Rh2Cu3 (R-3m), +1% biaxial strain in the (0001) plane by r²SCAN+SOC → average DOS within approximately ±0.2 eV of the Fermi level 0.863 states/eV per atom, strain energy 3.075 meV per atom, ⟨σ$_∥$⟩ (tension positive) 3.710 GPa
Na$_2$SnAs$_2$ (P-3m1) by PBEsol → average DOS within approximately ±0.2 eV of the Fermi level 0.391 states/eV per atom
ordered Hf$_{0.5}$Zr$_{0.25}$Ti$_{0.25}$N (P4mm) by v2-sregTM → average DOS within approximately ±0.2 eV of the Fermi level 0.353 states/eV per atom
HfPd$_2$ (I4/mmm) by PBEsol → average DOS within approximately ±0.2 eV of the Fermi level 0.620 states/eV per atom, ⟨v$_F$⟩ 4.123 10⁵ m/s